Computed values

Calculations on a neutral missing selenium atom (v<sub>Se</sub>) (site 1 of 4) in ordered Cd<sub>0.75</sub>Hg<sub>0.25</sub>Se [No. 6] (32-atom cell, from the pure elements) with BEEF-vdW (remark: doubtful: it includes the strain energy of another functional's geometry) yield an energy of formation of 1.21 eV.
With OFR2, we obtain for a neutral missing indium atom (v<sub>In</sub>) (13-fold site) in In<sub>3</sub>MoZr<sub>4</sub> [No. 123] (32-atom cell, from the pure elements) (remark: doubtful: it includes the strain energy of another functional's geometry) an energy of formation of 1.77 eV.
Calculations on a neutral missing gallium atom (v<sub>Ga</sub>) (site 1 of 2) in ordered In<sub>0.75</sub>Ga<sub>0.25</sub>Se [No. 1] (32-atom cell, from the pure elements) with r2SCAN+D3(BJ) yield an energy of formation of 2.70 eV.
Calculations on a neutral missing arsenic atom (v<sub>As</sub>) in GaInNAs [No. 25] (32-atom cell, from the pure elements) with r2SCAN yield an energy of formation of -0.10 eV.
Calculations on a neutral S-on-W antisite in WMoSSe3 [P21/m] (24-atom cell, from the pure elements) with r2SCAN (remark: doubtful: it includes the strain energy of another functional's geometry) yield an energy of formation of 5.52 eV.
Calculations on a neutral interstitial hydrogen atom (H<sub>i</sub>) in ZrMgGe<sub>2</sub>O<sub>7</sub> [No. 5] (33-atom cell, from the pure elements) with MACE-MPA-0 (machine-learned potential) yield an energy of formation of 1.97 eV.
With r2SCAN, we obtain for neutral antisite rhodium on the molybdenum sublattice (Rh<sub>Mo</sub>) (site 2 of 3) in RhMo<sub>5</sub>Nb<sub>6</sub> [No. 12] (24-atom cell, from the pure elements) an energy of formation of -0.61 eV.
With r2SCAN, we obtain for a neutral O vacancy (3-fold site) in Ni4ZnO8 [R-3m] (26-atom cell, from the pure elements) (remark: not the ground state) an energy of formation of 1.78 eV.